formula	symmetry	case	method	result
Cr2Ru2N	R-3m, #166	-	r²SCAN + SOC	Cr orbital moment for magnetization along [0.50 1 −0.03] 0.001 Bohr magnetons; Ru orbital moment for magnetization along [0.50 1 −0.03] 0.010 Bohr magnetons; Cr orbital moment for magnetization along [241] -0.008 Bohr magnetons; Ru orbital moment for magnetization along [241] 0.017 Bohr magnetons
Cs3Ge2H4	C2/c, #15	-	r²SCAN+rVV10	EFG Vzz (Ge) -10.9 ×10²¹ V/m²; electric field gradient asymmetry η at the germanium nucleus 0.78; modulus of the germanium nuclear quadrupole coupling e²Qq/h 51.5 MHz; frequency of the uppermost Ge NQR line 8.15 MHz
AlSb/InAsSb (Sb fraction 0.3125) interface on a (001) AlSb substrate	-	-	HSE06 + SOC	valence band discontinuity ΔEv (positive if higher in AlSb) -0.142 eV; calculated Eg(InAs0.6875Sb0.3125) 0.089 eV
ZnMnTe2	P-4m2	-	r²SCAN+rVV10	rms thermal displacement of Zn atoms parallel to c at 298 K 0.147 Å; rms displacement of Zn perpendicular to c at 298 K 0.134 Å; rms thermal displacement of Mn atoms parallel to c at 298 K 0.130 Å; rms displacement of Mn perpendicular to c at 298 K 0.140 Å; rms thermal displacement of Te atoms parallel to c at 298 K 0.128 Å; rms displacement of Te perpendicular to c at 298 K 0.121 Å
MgInGaSe4	I-4, #82	-	r²SCAN+rVV10	rms thermal displacement of Se atoms parallel to c at 298 K 0.116 Å; rms displacement of Se perpendicular to c at 298 K 0.116 Å
Sr4LaMn5O15	C2/m, #12	-	r²SCAN+U shifted to the HSE06 gap	589 nm absorption coefficient due to k-conserving transitions 23 per μm
Au2PtIn	P4/mmm, #123	197Au Mössbauer spectroscopy	r2SCAN	ΔEQ(Au) -1.52 mm/s; EFG Vzz (Au) -13.1 ×10²¹ V/m²; electric field gradient asymmetry η at the gold nucleus 0.79
ordered Hg0.5Cd0.5Se	P3m1, #156	-	HSE06 + SOC	carrier concentration n = p in the undoped material at room temperature 2.3e+14 cm⁻³; carrier concentration n = p in the undoped material at 600 K 7.9e+16 cm⁻³